Calculated properties

Formula  Space group  Method  Result
Li2CeS3 (lithium cerium sulfide)  C2/m  r2SCAN shifted to the HSE06 gap  refractive index along c* at a wavelength of 589 nm 2.77; refractive index nb at 589 nm 2.93; index of refraction for a-polarized light (589 nm) 2.95
RbAsClF3  P-1  r2SCAN shifted to the HSE06 gap  589 nm refractive index along an indicatrix axis inclined at 49° to a 1.56; 589 nm refractive index along an indicatrix axis inclined at 41° to a 1.70; real part of the refractive index at 589 nm with the electric field 28° off the b axis 1.71
Na4LaSc3Se8 (sodium lanthanum scandium selenide)  R-3m  r2SCAN shifted to the HSE06 gap  index of refraction at 589 nm for light polarized perpendicular to the c-axis 2.76; c-axis refractive index at 589 nm 2.49
Ba3Mn2PtO9 (barium manganese platinum oxide)  R-3m  r2SCAN+U shifted to the HSE06 gap  index of refraction at 589 nm for light polarized perpendicular to the c-axis 2.35; c-axis refractive index at 589 nm 2.55
KTbTe4 (potassium terbium telluride)  P4/nbm  r2SCAN+rVV10 shifted to the HSE06 gap  index of refraction at 589 nm for light polarized perpendicular to the c-axis 4.91; c-axis refractive index at 589 nm 2.60
C32H16GeI2N8  P-1  r2SCAN+rVV10 shifted to the HSE06 gap  n(589 nm) at 41° from c 0.78; real part of the refractive index at 589 nm with the electric field 15° off the b axis 1.04; 589 nm refractive index along an indicatrix axis inclined at 26° to a 1.79
Fe2InSnO6  P1  r2SCAN+U shifted to the HSE06 gap  n(589 nm) at 28° from c 2.27; real part of the refractive index at 589 nm with the electric field 20° off the b axis 2.32; 589 nm refractive index along an indicatrix axis inclined at 43° to a 2.33
Hg2ZnS3 (mercury zinc sulfide)  Cmc21  r2SCAN shifted to the HSE06 gap  index of refraction for a-polarized light (589 nm) 2.74; refractive index nb at 589 nm 2.76; c-axis refractive index at 589 nm 2.77
Rb3Bi5Cu2S10  Pnnm  r2SCAN+rVV10 shifted to the HSE06 gap  index of refraction for a-polarized light (589 nm) 3.08; refractive index nb at 589 nm 3.26; c-axis refractive index at 589 nm 3.35
RbNa2Au3As2 (rubidium sodium gold arsenide)  R-3m  r2SCAN shifted to the HSE06 gap + spin-orbit coupling  index of refraction at 589 nm for light polarized perpendicular to the c-axis 3.04; c-axis refractive index at 589 nm 4.37
CaBi2TiO6  R3  r2SCAN shifted to the HSE06 gap + spin-orbit coupling  index of refraction at 589 nm for light polarized perpendicular to the c-axis 2.55; c-axis refractive index at 589 nm 2.39
NaPr2(SO4)2F3  C2/c  r2SCAN shifted to the HSE06 gap  589 nm refractive index along an indicatrix axis inclined at 31° to a 1.66; refractive index nb at 589 nm 1.66; n(589 nm) at 57° from c 1.68